PET-OMAD-S (machine-learned potential) run on ordered In₀.₂₅Al₀.₇₅Sb₀.₆₂₅As₀.₃₇₅ (#156), under biaxial strain of -1% in the (0001) plane finished: strain energy = 1.948 meV per atom, average in-plane stress (tensile positive) = -1.127 GPa